Computed values

Within DD-RSH-CAM, interstitial P in ordered AlSb0.125As0.875 in F-43m, cubic (an ordered alloy) (remark: the guest may have taken a host atom's site) is found to have a distance from the P atom to its nearest neighbour, Al (charge +3) of 2.42 Å.